At the DFT-LDA level, ordered Si<sub>0.125</sub>Ge<sub>0.875</sub> in No. 115 (uniaxial strain ∥ [110]: -3%, transverse dimensions constant) (remark: doubtful: the gap is so narrow that the bands may be crossed or inverted) shows a calculated minimum direct band gap of 0.372 eV.
According to hybrid DFT (HSE06), CrSi2 in P6422 has a calculated minimum direct band gap of 1.630 eV. Experimentally, CrSi2 (P6422) has a smallest direct gap of 0.67 eV (optical absorption).
At the DD-PBE0 level, rhombohedral BiFeO3 in R3c shows a calculated minimum direct band gap of 2.070 eV and a largest on-site spin moment of 3.890 μ_B. In the lab, it shows an ordered moment of 3.7 μB (perovskite, for Fe, neutron diffraction).
At the M06-2X level, Hg<sub>3</sub>SSe<sub>2</sub> in No. 156 (in the Cd<sub>3</sub>SSe<sub>2</sub> lattice) shows a calculated minimum direct band gap of 2.469 eV.